Computed values

[GGA-PBEsol] Al2PAs (P-4m2), +2% uniaxial strain along [110], other dimensions held (remark: doubtful): εs = 11.2
[PET-OMat-S (machine-learned potential)] Pb4SeS3 (Pm-3m), -1.2% biaxial strain in the (001) plane: strain-induced change in total energy = 3.367 meV/atom, average in-plane normal stress (+ tensile, − compressive) = -1.657 GPa